DFT results

HfN₃Zr₂ (P3̄m1), (101̄0) face, thickness t = 11.1 Å | rev-vdW-DF2 | electronic DOS in a window of about ±0.2 eV centered on the Fermi energy 0.393 states/eV per atom
LiAuTe (Fddd) | r2SCAN+rVV10 | computed width of the largest electronic gap close to EF 1.467 eV | computed gap between the highest occupied and lowest unoccupied levels 1.467 eV